Simulation summary

We ran r2SCAN on hexagonal YInO₃ (P6₃cm) and found that its powder SHG coefficient is 0.72 pm/V, its maximum second-order NLO coefficient d for co-polarized fundamental and SH waves is 0.82 pm/V and its Miller's ratio is 0.025 pm/V.
We ran r2SCAN on Sr₃Al₂As₄ (C2/c) and found that its hole Fröhlich polaron binding energy is 22 meV and its electron polaron binding energy (Fröhlich model) is 31 meV.
When ordered Sr₀.₅Ca₁.₅CuO₃ (Cm) is calculated with r2SCAN and HSE06 (remark: signs depend on the cell's orientation), the piezoelectric stress coefficient e11 is -0.14 C m⁻², the piezoelectric stress coefficient e12 is -0.09 C m⁻², the piezoelectric stress coefficient e13 is 0.09 C m⁻², the piezoelectric stress coefficient e15 is -0.03 C m⁻², the piezoelectric stress coefficient e24 is 0.04 C m⁻² and the piezoelectric stress coefficient e26 is 0.19 C m⁻².
We ran r2SCAN+U on LaMnF₅ (C2/c) and found that its max. phonon frequency is 562 cm⁻¹, its ω_LO,max at Γ is 562 cm⁻¹, its average phonon wavenumber is 216 cm⁻¹, its Debye characteristic temperature from the first moment of the phonon spectrum is 415 K, its max. phononic bandgap width is 0 cm⁻¹ and its vibrational energy at 0 K is 40.2 meV atom⁻¹.
We ran r2SCAN on YAlC (Cmcm) and found that its resistivity ρ at 300 K is 22.0 uOhm cm.
When Ba(O₂)₂ (P2₁/c) is calculated with r2SCAN, the mean on-site interatomic force constant (IFC) for Ba is 91 N/m and the mean on-site interatomic force constant (IFC) for O is 251 N/m.
We ran HSE06 with spin–orbit coupling on p-type conduction in ordered Bi₂Te₂.₅S₀.₅ (Cm) and found that its thermoelectric power (TEP) at 600 K with doping of 1e+18 per cubic centimetre is -7 uV/K, its thermoelectric power (TEP) at 600 K with doping of 1e+19 per cubic centimetre is 55 uV/K, its thermoelectric power (TEP) at 600 K with doping of 1e+20 per cubic centimetre is 172 uV/K and its thermoelectric power (TEP) at 600 K with doping of 1e+21 per cubic centimetre is 55 uV/K.
When Rb₂SnAs₂ (Ibam) (T = 300 K) is calculated with r2SCAN+rVV10, the third-order anharmonic force in classically sampled thermal configurations as a percent of the harmonic force is 22, the 4ph percentage of the scattering rate of heat-carrying modes is 15 and the coherences' conductivity κ_C as a percentage of total lattice thermal conductivity is 12.
We ran r2SCAN on TiGe2 (Cmcm) and found that its resistivity ρ at 300 K is 27.0 uOhm cm. Experimentally, TiGe2 (Fddd) has a resistivity of 20 μΩ cm.
We ran r2SCAN on MgPdAu₂ (P4/mmm) and found that its temperature coefficient of resistance (TCR) at 300 K is 0.35 % per K, its specific electrical resistance at 77 K is 0.94 uOhm cm, its 8 nm wire resistivity at 300 K along the best of three axes is 22 uOhm cm, its electronic mean free path λ at T = 300 K weighted by contribution to the current is 37 nm, its Drude relaxation time at 300 K is 32 fs and its electronic part of the thermal conductivity at 300 K derived from the electrical resistivity via the W–F law is 150 W/mK.
When La2Be2GeO7 (P-421m) is calculated with r2SCAN (remark: signs depend on the cell's orientation), the piezoelectric modulus d14 is 2.2 pC/N and the piezoelectric modulus d36 is 2.5 pC/N.
We ran PBEsol with spin–orbit coupling on Bi-IV (Cmce) and found that its electron-phonon coupling strength is 2.27, its percentage of the electron-phonon coupling constant λ from the three lowest branches is 35 %, its superconducting transition temperature is 7.6 K, its superconducting critical temperature T_c (anisotropic calculation) is 7.6 K, its Tc (McMillan) is 6.1 K and its Allen–Dynes T_c is 7.5 K. When Bi (amorphous) is measured, the electron–phonon coupling constant is 2.46 (tunnelling) and the superconducting temperature is 6 K (approximate value).
When p-type conduction in CdSnAsP (R3m) is calculated with r2SCAN with spin–orbit coupling (remark: The undoped crystal's own electrons and holes change the coefficient by 10 μV/K or more up to 10²⁰ per cm³ at 300 K, up to 10²⁰ at 600 K and up to 10²⁰ at 900 K, and the second set's often at heavier doping and lower temperature too. Those values, of which some even have their sign reversed, hang on the overlap, and on giving electrons and holes the same relaxation time. r2SCAN can close a real gap. HSE06 gives these bands a gap of 0.05 eV), the thermoelectric power (TEP) at 600 K with doping of 1e+18 per cubic centimetre is -35 uV/K, the thermoelectric power (TEP) at 600 K with doping of 1e+19 per cubic centimetre is -24 uV/K, the thermoelectric power (TEP) at 600 K with doping of 1e+20 per cubic centimetre is 69 uV/K and the thermoelectric power (TEP) at 600 K with doping of 1e+21 per cubic centimetre is 66 uV/K.
We ran r2SCAN on BaSi(BO₃)₂ (R3̄) and found that its phonon free energy F_ph(50 K) is 105 meV atom⁻¹, its phonon free energy F_ph(100 K) is 104 meV atom⁻¹, its phonon free energy F_ph(200 K) is 97 meV atom⁻¹, its phonon free energy F_ph(298 K) is 86 meV atom⁻¹, its phonon free energy F_ph(600 K) is 20 meV atom⁻¹ and its phonon free energy F_ph(1000 K) is -115 meV atom⁻¹.
We ran r2SCAN on ordered Sc₀.₂₅Al₀.₇₅N (Cm) (T = 300 K) and found that its κ_lat (a axis) is 76 W/mK, its b-direction phonon thermal conductivity k_ph is 110 W/mK and its κ_lat (c axis) is 73 W/mK.
We ran r2SCAN on stannite-type Cu₂ZnSiS₄ and found that its largest thickness-shear coupling k² is 0.3 %, its largest effective e_31 of a substrate-clamped film is 0.12 C m⁻² and its maximum energy harvesting figure of merit is 0.2 GPa.